| Crystal | Space group | Theory | Result | experiment |
|---|---|---|---|---|
| TaSb₃O₈ | P1̄ | Meep, on r2SCAN+rVV10 with the gap of HSE06 | wire-grid extinction ratio at 193 nm 37.0 dB; wire-grid transmittance at 193 nm 22 % | - |
| Zn₂Sn₂As₃P | C2 | AMSET without the carriers' screening of phonons (r2SCAN's bands fitted to HSE06's, with spin-orbit coupling) | Seebeck coefficient with 10¹⁹ holes per cm³ at 900 K by AMSET 430 μV/K; rate at which polar phonons scatter holes in the pure crystal at 900 K 42.4 per ps | - |
| La₂Nd₂O₅ | C2/m | DFT-r2SCAN | shear modulus 45 GPa; Young's modulus 119 GPa | - |
| ordered GaSb₀.₅As₀.₅ | Pna2₁ | DFT-HSE06 | theoretical least direct gap 1.07 eV | GaSb0.5As0.5 (alloy, F-43m): band gap = 0.81 eV |